compound  symmetry  case  method  remark  result
reaction Ti(CH3)2Cp2* + H* → Ti(CH3)Cp2* + CH4* on Si/Ti-terminated Ti5Si3(0001)  -  -  harmonic transition-state theory on optB88-vdW//rev-vdW-DF2  the same calculation in rev-vdW-DF2 missed its lab check on barriers; the program warned about an electronic state  log10 of the forward rate constant in s⁻¹ at 200 °C, per site at unit coverages -10.6; log10 of the forward rate constant in s⁻¹ at 300 °C, per site at unit coverages -6.3; log10 of the forward rate constant in s⁻¹ at 400 °C, per site at unit coverages -3.2
non-crystalline In-Zn oxide of metal composition In:Zn = 2:1  -  Zn atom (bonded to 4 O at 1.90 to 2.05 Å), defect-free, quenched sample 7  r2SCAN with semicore states  such values missed their lab check; a learned potential made the glass  ⁶⁷Zn NQCC (C_Q) 35.8 MHz
non-crystalline In–Ga–Zn oxide with [In]:[Ga]:[Zn] = 10:1:1  -  O atom (bonded to 3 In; 2.74 Å from the defect) at an O vacancy holding two H (charge +2; as one H on metal and a hydroxyl; the missing O was bonded to 2 In and 1 Ga; nearest metals Ga at 1.8 Å, In at 2.0 Å, In at 2.3 Å, In at 3.2 Å and In at 3.5 Å)  LAK on r2SCAN geometries  such values missed their lab check; a learned potential made the glass  ¹⁷O quadrupolar coupling constant C_Q 3.83 MHz
diamond(111), with one H on each top C atom, after replacing 9.1 H per nm² by Cl  -  removal of one surface atom as CCl4(g), 0.88 nm² cell  RPBE//r2SCAN+rVV10  not checked against measurements; an upper bound; its electronic state is in doubt  energy required for removal at the least strongly held site found, any ligands being taken from the surface 3.57 eV
α-quartz SiO2  P3221  Al on Si's site next to Al on Si's site, in its lowest form at each charge  r2SCAN meta-GGA  not checked against measurements  defect relaxation volume for q = 0 22.0 Å^3; dE_f/dε for biaxial strain in the (001) plane, tension positive, q = 0 -141 meV/%; strain derivative of the defect formation energy for uniaxial stress along [100] (tensile strain positive), charge state 0, minimum over defect orientations -81 meV/%; strain derivative of the defect formation energy for uniaxial stress along [100] (tensile strain positive), charge state 0, maximum over defect orientations -15 meV/%
α-aluminium oxide  No. 167  Ge substitutional on Al neighboring a Hf substitutional on Al, charge -1, spin 1/2, about C3 symmetry, nucleus: O with 2 Al at 1.78 to 1.79 Å and 1 Hf at 2.00 Å, 2.66 Å from the atom with the most spin, mean of 3 alike  DD-PBE0 on HSE06 geometries  -  isotropic hyperfine parameter a for ¹⁷O -4.33 MHz; ¹⁷O dipolar hyperfine coupling T (A∥ = a$_{iso}$ + 2T) -2.77 MHz; ¹⁷O quadrupolar coupling constant C$_{Q}$ -3.61 MHz; site spin magnetisation (Voronoi-cell integration) 0.022 electrons
beta-gallia  No. 12  Li substitutional on Ga neighboring a Si substitutional on Ga, charge +1, at a 4-fold site of Ga, C1 symmetry, local vibrational mode: the highest of 3, mainly a stretch of O-Si  r2SCAN meta-GGA  -  fraction of the mode's kinetic energy on one O atom 1.60 Å from the defect Si atom 0.60; fraction of the mode's kinetic energy localized on the defect's Si atom 0.37
CH$_{3}$C(C)NC adsorbed on the AlCl-precovered (3.3 nm⁻²), Al/Co-terminated CoAl(110) surface  -  0.91 nm² cell  optB88-vdW//rev-vdW-DF2  the same calculation in rev-vdW-DF2 missed its lab check on clean surfaces  formation energy w.r.t. CH$_{4}$(g) + NH$_{3}$(g) + H$_{2}$(g) 4.45 eV